When an O atom (bonded to 1 In, 2 Ga and 1 Zn; 3.96 Å from the defect) at interstitial H (charge -1; as H on metal; nearest metals Zn at 1.7 Å, Ga at 1.9 Å, In at 3.0 Å, In at 3.3 Å and Zn at 3.4 Å) in amorphous InGaZnO4 is calculated with DFT (r2SCAN) (remark: such values missed their lab check; a learned potential made the glass; usually not the lowest form at this charge), the ¹⁷O quadrupole coupling constant (C_Q) is -2.59 MHz and the asymmetry parameter of the nuclear quadrupole interaction is 0.68.